When PdYZn in P-62m, no. 189 is calculated with GGA-PBEsol, the density of electronic states g(E) within roughly 0.2 eV on either side of the Fermi level is 0.705 states/eV per atom.

We ran HISS+SOC on the (11-20) Au2SbSn surface in R3m, no. 160 (thickness t = 6.2 Å) and found that its density of electronic states g(E) within roughly 0.2 eV on either side of the Fermi level is 0.367 states/eV per atom.

When CaCuSn in P-62m is calculated with HSE, the density of electronic states g(E) within roughly 0.2 eV on either side of the Fermi level is 0.340 states/eV per atom.

When a (111) film of TiAl3 (about 9 Å thick) is calculated with DFT-LDA, the density of electronic states g(E) within roughly 0.2 eV on either side of the Fermi level is 0.434 states/eV per atom.

We ran GGA-PBEsol on the (10-10) surface of Cu7Zn2 in P-62m (18.0 Å film) (remark: doubtful) and found that its density of electronic states g(E) within roughly 0.2 eV on either side of the Fermi level is 0.372 states/eV per atom.

We ran DFT-LDA on the (110) surface of CaAlSi in I41md (13.4 Å film) and found that its density of electronic states g(E) within roughly 0.2 eV on either side of the Fermi level is 0.382 states/eV per atom.

When Ag4Pd5 in I4/mmm, no. 139 is calculated with HSE, the density of electronic states g(E) within roughly 0.2 eV on either side of the Fermi level is 0.365 states/eV per atom.

When a (010) film of Cu5Sb (thickness ≈ 8 Å) is calculated with GGA-PBEsol (remark: doubtful), the density of electronic states g(E) within roughly 0.2 eV on either side of the Fermi level is 0.232 states/eV per atom.

We ran HSE on the (110) surface of MgPtAs in F-43m (10.7 Å film) and found that its density of electronic states g(E) within roughly 0.2 eV on either side of the Fermi level is 0.283 states/eV per atom.

When a (100) film of MoTaW (ca. 13 Å thick, outermost molybdenum exchanged for cobalt) is calculated with r²SCAN, the density of electronic states g(E) within roughly 0.2 eV on either side of the Fermi level is 0.830 states/eV per atom.

We ran TASK on the (10-10) Cu2LaMg surface in P63/mmc, no. 194 (thickness t = 4.0 Å) (remark: doubtful) and found that its density of electronic states g(E) within roughly 0.2 eV on either side of the Fermi level is 0.789 states/eV per atom.

We ran optPBE-vdW on FeCoNi in P4/mmm and found that its density of electronic states g(E) within roughly 0.2 eV on either side of the Fermi level is 1.087 states/eV per atom, its spin polarisation near the Fermi level is -61.66 % and its highest spin magnetic moment among all atomic sites is 2.490 μB.